Simulation summary

Within r²SCAN, zinc-blende GeSi is found to have a lattice thermal conductivity along the a axis at 300 K from the Boltzmann transport equation with r2SCAN of 135.14 W/m·K, a κ_L along b at 300 K (r2SCAN, phonon BTE) of 135.14 W/m·K, a r2SCAN BTE lattice thermal conductivity along c at 300 K of 135.14 W/m·K, a thermal-conductivity-weighted median phonon mean free path at 300 K from r2SCAN BTE calculations of 878.6 nm, a Tr(κ_L)/3 of the isotopically pure material at 300 K (BTE, r2SCAN functional) of 204.19 W/m·K and a four-phonon scattering rate of heat-carrying phonons normalized to their total rate at 300 K (Boltzmann equation, r2SCAN functional) of 11.7 %.

Within r²SCAN, Mg3MoN4 in Pmn21, orthorhombic is found to have a lattice thermal conductivity along the a axis at 300 K from the Boltzmann transport equation with r2SCAN of 40.97 W/m·K, a κ_L along b at 300 K (r2SCAN, phonon BTE) of 33.60 W/m·K, a r2SCAN BTE lattice thermal conductivity along c at 300 K of 42.95 W/m·K, a thermal-conductivity-weighted median phonon mean free path at 300 K from r2SCAN BTE calculations of 144.7 nm, a Tr(κ_L)/3 of the isotopically pure material at 300 K (BTE, r2SCAN functional) of 42.19 W/m·K and a four-phonon scattering rate of heat-carrying phonons normalized to their total rate at 300 K (Boltzmann equation, r2SCAN functional) of 2.5 %.

Within r²SCAN, AlLiSi in F-43m, cubic is found to have a lattice thermal conductivity along the a axis at 300 K from the Boltzmann transport equation with r2SCAN of 20.45 W/m·K, a κ_L along b at 300 K (r2SCAN, phonon BTE) of 20.45 W/m·K, a r2SCAN BTE lattice thermal conductivity along c at 300 K of 20.45 W/m·K, a thermal-conductivity-weighted median phonon mean free path at 300 K from r2SCAN BTE calculations of 36.4 nm, a Tr(κ_L)/3 of the isotopically pure material at 300 K (BTE, r2SCAN functional) of 21.03 W/m·K and a four-phonon scattering rate of heat-carrying phonons normalized to their total rate at 300 K (Boltzmann equation, r2SCAN functional) of 5.0 %.

barium zincate in P3121, trigonal was studied in r²SCAN, where its lattice thermal conductivity along the a axis at 300 K from the Boltzmann transport equation with r2SCAN equals 2.74 W/m·K, its κ_L along b at 300 K (r2SCAN, phonon BTE) equals 2.74 W/m·K, its r2SCAN BTE lattice thermal conductivity along c at 300 K equals 3.17 W/m·K, its thermal-conductivity-weighted median phonon mean free path at 300 K from r2SCAN BTE calculations equals 42.2 nm, its Tr(κ_L)/3 of the isotopically pure material at 300 K (BTE, r2SCAN functional) equals 2.89 W/m·K and its four-phonon scattering rate of heat-carrying phonons normalized to their total rate at 300 K (Boltzmann equation, r2SCAN functional) equals 9.7 %.